Simulation summary

We ran hybrid DFT (HSE06) on Lu4Sn3O12 in P-1, No. 2 (carriers: electrons) and found that its HSE06 conduction-band effective mass in the light-mass direction is 0.35 mₑ, its me* (HSE06, heaviest direction) is 0.42 mₑ, its assured electron DOS mass mde calculated with the HSE06 hybrid functional is 0.38 mₑ, its HSE06 conduction-band complexity factor is 1, its assured Nv*K* for electrons (HSE06) is 1 and its min[E_CB2(k) − E_CB1(k)] for k near the CBM (HSE06) is 2.2 eV.